First-principles data

compound	space group	system	functional	remark	result
FeNi₁₂Pt₃	P4/mmm	-	MACE-MPA-0 (machine-learned potential)	without LO-TO splitting	highest zone-center phonon 251 cm-1
HgIInTe	P3m1	biaxially strained by -0.8% in the (0001) plane	HSE06+D3	-	calculated band gap 1.56 eV
ZnAl2O4 spinel	Fd-3m	-0.5% uniaxial strain along [110]	HSE06 hybrid DFT	-	electron effective mass 0.37 m_e
Pb2Sn3O8	C2/m	on the lattice of Ca2Sn3O8	RS-DDH	-	calculated smallest direct gap 3.719 eV
Cu₁₂FeIn₃	P4/mmm	in the FePt₁₂In₃ lattice	HSE06 hybrid DFT	-	calculated band gap 0.00 eV
bismuth nickelate	R3c	-	PBEsol+DMFT	-	largest lasting moment of a d shell in the paramagnet 0.615 μB; largest instantaneous moment of a d shell 1.381 μB; mass enhancement of the quasiparticles 2.615
Fe4CoMn3	P4/mmm	-	HSE06 hybrid DFT	-	calculated band gap 0.00 eV
AlNaO₄Si	I4̄	I4̄ chemical order, 33% hetero-pairs	HSE06 hybrid DFT	-	calculated band gap 5.30 eV
indium monoselenide	-	two-dimensional structure, ε = +1.6% along the shortest lattice translation, zero transverse strain	PBE0@PBE	-	calculated band gap 2.70 eV
Cr₅MgTe₈	F4̄3m	-	DFT (PBEsol)	-	density of states within about 0.4 eV of the Fermi level 0.277 states/eV per atom; spin polarisation near the Fermi level 89.61 %
Al₆Cu₃Ni	Amm2	-	HSE06 hybrid DFT	-	density of states within about 0.2 eV of the Fermi level 0.315 states/eV per atom
triuranium octaoxide	Cmmm	ε_biax = +2.25% in the (010) plane, all other strains zero	r2SCAN meta-GGA	-	largest spin moment on one atom 1.065 μB; energy relative to the unstrained cell 18.68 meV/atom; mean in-plane stress, positive in tension 8.725 GPa
PdPt2Sb2	R-3m	-2% uniaxial strain along [11-20]	r2SCAN meta-GGA	-	lattice constant c 21.36 Å; density 12.37 g/cm³; mean distance to the nearest neighbour 2.652 Å; shortest distance from Sb to its first shell of neighbours 2.616 Å; longest distance from Sb to its first shell of neighbours 2.819 Å; mean transverse strain 0.841 %
yttrium oxytelluride	I4/mmm	in the U₂O₂Te lattice	PBEsol+SOC	-	calculated band gap 1.01 eV
CdNaRbTe₂	P2/m	-	r2SCAN meta-GGA	doubtful: it includes the strain energy of another functional's geometry	energy relative to the I-4m2 order -14.25 meV/atom
Al₆NiPd₅	Immm	-	DFT (PBEsol)	-	density of states within about 0.4 eV of the Fermi level 0.340 states/eV per atom
N₃ScW	Pmc2₁	-	DFT (PBEsol)	-	electron effective mass 0.51 m_e
CdMg3Se4	Pmm2	-	r2SCAN meta-GGA	-	formation energy -1.29 eV/atom
lithium niobate-type zinc metagermanate	-	-	LDA+SOC	-	calculated smallest direct gap 1.736 eV
Hf5TaAlC3	P3m1	-	r2SCAN+rVV10	-	density of states within about 0.2 eV of the Fermi level 0.502 states/eV per atom
Fe₅Mn₂Pd	Imm2	-	SevenNet-0 (machine-learned potential)	not the ground state	volume 12.1 Å³/atom
S₃Sb₄Se₂Te	P3m1	-1.5% axial strain in the [11̄00] direction	r2SCAN+D3(BJ)	-	calculated band gap 0.49 eV
GaSe₂	P1	+2.4% axial strain in the [100] direction	r2SCAN meta-GGA	-	hole mass (harmonic mean over directions) 1.631 m_e; energy relative to the unstrained cell 3.261 meV/atom; uniaxial stress, positive in tension 1.705 GPa
Pt₂S₂Se₄Ti	P3m1	-	r2SCAN+D3(BJ)-ATM	-	volume 21.1 Å³/atom